Simulation summary

1. loss of H⁺ from the neutral complex [Mn(C₆H₄O₂)(H₂O)₄] to give [Mn(C₆H₄O₂)(OH)(H₂O)₃]⁻ in water, ligand, in any protonation state: catecholate: PBE0-D3(BJ)/SMD//B3LYP-D4 with 12 explicit outer waters (remark: the same calculation in ωB97M-V/SMD missed its lab check; the method's mean absolute error on like measurements is 2.2 log units) −log Ka at 25 °C 9.2
2. dissociation of [Sr(C₄H₅O₆)(H₂O)₇]⁺ into [Sr(C₄H₄O₆)(H₂O)₆], H₂O and H⁺ in water, ligand, in any protonation state: L-tartrate: LC-ωPBE-D3(BJ)/SMD//B3LYP-D4 with no outer waters and a literature proton hydration energy (remark: the same calculation in ωB97M-V/SMD missed its lab check; the method's mean absolute error on like measurements is 4.1 log units) −log Ka at 25 °C 4.2